{"formula": "Ag₃Zn₃Ge₂", "sg": "Pmm2, No. 25", "xc": "r2SCAN", "cell volume per atom [A^3/atom]": 17}